{"compound": "manganese silicon nitride", "space_group": "No. 33", "method": "r²SCAN and HSE06", "electronic permittivity": 5.09, "ionic permittivity": 4.71, "refractive index": 2.26, "birefringence": 0.019, "reflectance below the gap": 0.149, "electronic polarisability [Å³ per formula unit]": 5.90}
{"compound": "La3ScO6", "space_group": "No. 36", "system": "at 300 K", "method": "r²SCAN", "cubic forces at classical thermal displacements percent of harmonic": 16, "four phonon percent of heat carrying phonons scattering": 7, "tunnelling percent of conductivity": 16}
{"compound": "orthorhombic calcium hydride", "method": "r²SCAN", "remark": "without LO-TO splitting", "highest zone-center phonon [cm⁻¹]": 1168}
{"compound": "monoclinic fergusonite-type holmium niobate", "system": "at 600 K", "method": "r²SCAN", "frequency below which heat is carried in 100 nm grains (50%) [cm-1]": 83, "frequency below which heat is carried in 100 nm grains (90%) [cm-1]": 411}
{"compound": "BaCa2SbP", "space_group": "P4mm", "method": "r²SCAN+rVV10", "isochoric specific heat at 298 K [J/(g K)]": 0.319}
{"compound": "thorium oxytelluride", "space_group": "No. 129", "method": "r²SCAN+rVV10", "mean phonon frequency (Th) [cm-1]": 108, "mean phonon frequency (O) [cm-1]": 348, "mean phonon frequency (Te) [cm-1]": 114}
{"compound": "BiVSbO6", "space_group": "No. 15", "method": "r²SCAN+U", "remark": "has imaginary modes", "most imaginary phonon frequency [cm-1]": -57, "highest phonon frequency [cm-1]": 706, "highest longitudinal phonon frequency at gamma [cm-1]": 706}
{"compound": "Ca2ZnBiSb", "space_group": "No. 36", "system": "at 300 K", "method": "r²SCAN+rVV10", "frequency below which heat is carried (50%) [cm-1]": 33, "frequency below which heat is carried (90%) [cm-1]": 147}